DFT results

Al$_6$SbAs$_5$ in Cm / DFT (r2SCAN) / mean distance from Al to its 4 nearest neighbours 2.536 Å
In2AlGaO6 in Cm / r2SCAN+D3(BJ) / mean distance from Al to its 4 nearest neighbours 1.794 Å / mean distance from Ga to its 4 nearest neighbours 1.861 Å
ordered In$_{0.2}$Al$_{0.4}$Ga$_{0.4}$P$_{0.2}$As$_{0.8}$ in Cm / hybrid DFT (HSE06) / mean distance from Al to its 4 nearest neighbours 2.450 Å / mean distance from Ga to its 4 nearest neighbours 2.453 Å
Al3GaPAsSb2 in Amm2 / DFT (r2SCAN) / mean distance from Al to its 4 nearest neighbours 2.544 Å
In2AlGaPAs3 in Cm / hybrid DFT (HSE06) / mean distance from Al to its 4 nearest neighbours 2.459 Å / mean distance from Ga to its 4 nearest neighbours 2.464 Å
ordered In$_{0.5}$Al$_{0.5}$P$_{0.5}$Sb$_{0.5}$ in Pm / hybrid DFT (HSE06) / mean distance from Al to its 4 nearest neighbours 2.536 Å
ordered Al$_{0.5}$In$_{0.5}$Te in I222 / DFT (r2SCAN) / mean distance from Al to its 4 nearest neighbours 3.061 Å
ordered Al$_{0.5}$Ga$_{0.5}$N in Cm / DFT (r2SCAN) / mean distance from Al to its 4 nearest neighbours 1.895 Å / mean distance from Ga to its 4 nearest neighbours 1.947 Å
Al₂Li₂S₃Se in C2 / DFT (r2SCAN) / mean distance from Al to its 4 nearest neighbours 2.293 Å
Al$_3$GaSiO$_8$ in Cm / DFT (r2SCAN) / mean distance from Al to its 4 nearest neighbours 1.801 Å / mean distance from Ga to its 4 nearest neighbours 1.932 Å
ordered GeAl$_{1.5}$Ga$_{0.5}$O$_4$ in P1 / DFT (r2SCAN) / mean distance from Al to its 4 nearest neighbours 1.764 Å
AlInGaAsP2 in C2221 / hybrid DFT (HSE06) / mean distance from Al to its 4 nearest neighbours 2.408 Å